Simulation summary

## Zn<sub>4</sub>S<sub>3</sub>Se (Pm, No. 6)
DFT (r2SCAN) results
calculated band gap: 2.40 eV